First-principles data

crystal; symmetry; case; functional; computed smallest direct gap [eV]
AlIn2P3; #156; at the lattice parameters of In2GaP3; PBEsol; 1.118